Calculated properties

[HISS] RhZnSn (110) (F-43m, no. 216), film thickness 6.4 Å: vacuum work function = 4.5 eV
[MACE-MPA-0 (machine-learned potential)] Sc5ZrN6 (C2/m, no. 12): average volume per atom = 12 A^3/atom
[DFT (LDA)] CaHgO2 (R-3m, no. 166): average volume per atom = 16 A^3/atom
[DFT (PBEsol)] Ta5W3 (P4/mmm, no. 123), neutral antisite tungsten on the tantalum sublattice (site 1 of 3), 32-atom simulation cell, Ta-rich chemical potentials: E_f = 0.2 eV
[EV93] ordered Zr0.25Ti0.75N (100) (I4/mmm, no. 139), film thickness 4.3 Å: vacuum work function = 2.2 eV
[DFT (r2SCAN)] Co6HfZr2Si6 (I4/mmm, no. 139), bismuth on the silicon site (site 1 of 3), 8.33% Bi-doped: D(E) averaged from about 0.4 eV below to about 0.4 eV above EF = 0.534 states/eV per atom
[HSEsol] BeCd2SeTe2 (Imm2), (010) surface, 8.5 Å film: CBM depth below vacuum = 3.6 eV
[r²SCAN+D4] MgZnO2 (Pmma), (100) surface, 10.6 Å film: surface energy = 1.1 J/m2
[MACE-MPA-0 (machine-learned potential)] V3Ir (110) (Fm-3m, no. 225), film thickness 6.3 Å: surface energy = 2.6 J/m2
[HSE03] Hf5Zn (P4/mmm, no. 123), neutral native hafnium interstitial, calculated in a cell of 24 atoms: D(E) averaged from about 0.4 eV below to about 0.4 eV above EF = 0.927 states/eV per atom
[DFT (r2SCAN)] ScMoB2 (010) (Amm2, no. 38), film thickness 9.7 Å: surface energy = 3.2 J/m2
[DFT (PBEsol)] K3YbV2O8 (P-3m1) (remark: 4f levels left out): calculated HOMO-LUMO gap = 0.000 eV